DFT results

At the r2SCAN level, the (11-21) surface of Pt2As (space group P63/mmc) shows a γ_surf of 1.12 J/m².

At the HSE06 level, Hg5Cd11P32 (space group P1) shows a theoretical fundamental gap including spin–orbit effects of 2.04 eV.

At the r2SCAN+rVV10 level, MgCdZn2Te4 (space group I-4) shows a magnetic moment of 0.00 μB/atom.

According to r2SCAN+rVV10, LaBi7Se12 (space group P2_1/m) has a crystallographic density Dx of 7.51 g/cm3, a formation energy with respect to competing phases of 22 meV per atom and a cohesive energy of 3.38 eV per atom.

According to r2SCAN, Sr5Nb4O15 (space group P-3c1) has a K0 of 132 GPa.

At the r2SCAN+rVV10 level, MgV2O4(OH)4 (space group C2) shows a K0 of 53 GPa.

According to r2SCAN+rVV10, PtRh2S4 (space group C2/m) has a crystallographic density Dx of 7.69 g/cm3, a formation energy with respect to competing phases of 113 meV per atom, a cohesive energy of 4.79 eV per atom and a DOS at the Fermi level of 0.28 per eV per atom.

According to r2SCAN, ZnAlAsTe (space group P-42_1m) has an enthalpy of formation of -0.55 eV per atom.

According to r2SCAN+rVV10, the (001) facet of NaBi2 (space group P4/nmm) has a work function Φ of 2.64 eV.

At the r2SCAN+rVV10 level, periclase (magnesium monoxide) shows a magnetic moment of 0.00 μB/atom.

According to r2SCAN, Fe4BeSbAs (space group P4/mbm) has a volume of 13.5 Å³ per atom.

According to r2SCAN+U, the (001) facet of SrBi2O4 (space group C2/m) has a γ_surf of 0.05 J/m².